Simulation summary

An O atom (neighbours Ga at 1.91 Å (which has 4 O), Ga at 2.12 Å (4 O), In at 2.15 Å (5 O), In at 2.57 Å (6 O); 2.4 Å from the defect) at an O vacancy (charge 0; the missing O was bonded to 2 In and 2 Ga; nearest metals In at 1.9 Å, Ga at 1.9 Å, Ga at 2.4 Å, In at 2.4 Å and In at 3.6 Å) in amorphous In-Ga-Zn-O (In:Ga:Zn = 2:3:1) (broadening of 1 eV, energy axis shifted so the ZnO peak matches experiment) was studied in r2SCAN with a full core hole (remark: not checked against measurements; a learned potential made the glass), where its X-ray absorption cross-section σ at O K-edge peak 1 of 3 equals 1.24 Mb, its maximum cross-section σ_max of O K-edge absorption peak 2 of 3 equals 0.90 Mb and its photoabsorption cross-section σ at the 3rd of 3 O K-edge peaks equals 0.70 Mb.

Within LAK with a full core hole on r2SCAN geometries, an O atom (neighbours Zn at 1.91 Å (which has 4 O), Zn at 2.00 Å (5 O), In at 2.11 Å (6 O), Zn at 2.40 Å (5 O)) in a-InZnO (In:Zn = 1:2) (undefected host, quenched structure no. 3, broadening width 1 eV, energies corrected to reproduce the experimental peak in ZnO) (remark: not checked against measurements; a learned potential made the glass) is found to have a X-ray absorption cross-section σ at O K-edge peak 1 of 2 of 1.03 Mb and a maximum cross-section σ_max of O K-edge absorption peak 2 of 2 of 0.89 Mb.